Calculated properties

rVV10 gives graphite (carbon) [P6₃/mmc, #194] (+1.5% strain along [11̄00], no Poisson relaxation) a strain energy of 6.230 meV atom⁻¹ and a σ (uniaxial, tension positive) of 15.08 GPa.

rVV10 predicts that C6H10ClNPbS2 [P-1] (remark: doubtful: it relaxed to a cell whose proportions differ from the given one's by over 8%) has a formation enthalpy of -0.26 eV/atom.

r2SCAN+SOC gives Cs₂AlH₅ [P4/mmm, #123] a cell volume per atom of 19.9 Å³ per atom.

GGA-PBEsol gives RuAl₃ [P6₃/mmc, #194] ((112̄0) biaxial strain, ε = +2%) (remark: doubtful: the average over energy may be far from the value at the Fermi level itself, and can even change the other way) a density of states within about 0.2 eV of the Fermi energy of 0.257 states/eV per atom.

TPSS gives Mg2Zn2SiGeO8 [Cm] (at 16 GPa) an average electron effective mass of 0.33 m0.

HSE06 predicts that lithium metaaluminate [P6₃/mmc, #194] has a calculated band gap Eg of 5.65 eV.

rVV10 gives VPd6In [P4/mmm] (at 2.5 GPa) a cell volume per atom of 15.7 Å³ per atom.

LDA gives dilithium peroxide [P6₃/mmc, #194] (initialized in the wurtzite phase) (remark: doubtful) an average Fermi velocity of 1.875 10⁵ m/s.

LDA predicts that TiGa₇ [Fm3̄m, #225] ((001) biaxial strain, ε∥ = +1%, ε⊥ = 0) has a calculated band gap Eg of 0.00 eV.

r²SCAN predicts that Pd₃Si₄ [R3̄m, #166] ((0001) biaxial strain, ε = +2.4%) has a cell volume per atom of 16.2 Å³ per atom.

WC predicts that LuVNO [P4/mmm, #123] has a magnetic moment per atom of 0.00 μB/atom.

SevenNet-0 (machine-learned potential) predicts that In₃Al₄As₄P₃ [R3m, #160] has a compression modulus of 60 GPa.

r2SCAN+D3(BJ) predicts that Na₂I₃BrF₂ [I4mm, #107] has an average electron effective mass of 1.05 m0.

GGA-PBEsol gives ordered Mg₀.₅Hg₀.₅Se₀.₇₅Te₀.₂₅ [R3m, #160] a formation enthalpy of -0.67 eV/atom.

r²SCAN gives Nb3Au [P4/nmm] a volumetric mass density of 11.06 g/cm3, an average nearest-neighbour interatomic distance of 2.837 Å, a unit-cell edge length a of 3.357 Å, a c-axis lattice parameter of 12.68 Å and an average Au-site bond length (14 nearest neighbors) of 3.029 Å.

GGA-PBEsol gives D019 Ni₃In ((0001) biaxial strain, ε = +1.5%) a cell volume per atom of 12.7 Å³ per atom.

HSE06+D3 gives C₅FeO₅ [C2/c, #15] (at a pressure of 3 GPa) a longest C–X distance (X = first-shell neighbor) of 1.145 Å and a volumetric strain of -16.36 %.

GGA-PBEsol gives Ir₇Ni₃ [C2/m, #12] ((001) biaxial strain, ε = +0.75%) a longest Ir–X distance (X = first-shell neighbor) of 2.698 Å and a perpendicular strain ε⊥ along the (001) normal of -0.611 %.

r²SCAN predicts that Mg₅HgS₄Te₂ [P3m1, #156] has a cell volume per atom of 26.6 Å³ per atom.

LDA predicts that SrCaMg2Cu4 [P4/mmm] (+2% uniaxial strain along [100]) has a density of states within about 0.4 eV of the Fermi energy of 0.428 states/eV per atom.

HSE06 predicts that Ag₈Sn₃ [C2/m, #12] has a calculated band gap Eg of 0.00 eV.

r²SCAN predicts that NbMn₃Pd₁₂ [P4/mmm, #123] has a cell volume per atom of 15.0 Å³ per atom.

HSE06 predicts that Zr₄Pd₄In₂BiSb [I4̄, #82] ((001) biaxial strain, ε∥ = +1.5%, ε⊥ = 0) has an average nearest-neighbour interatomic distance of 2.759 Å, a distance from bismuth to the closest atom in its first coordination shell of 2.807 Å and a longest Bi–X distance (X = first-shell neighbor) of 2.807 Å.

HSE06 gives Ti2GaC [R3m] a density of states within about 0.2 eV of the Fermi energy of 0.211 states/eV per atom, an average Fermi velocity of 6.144 10⁵ m/s, a Hill shear modulus of 122.1 GPa, a Young's modulus (Voigt–Reuss–Hill average) of 289.6 GPa, a c11 of 345.2 GPa and a c12 of 73.87 GPa.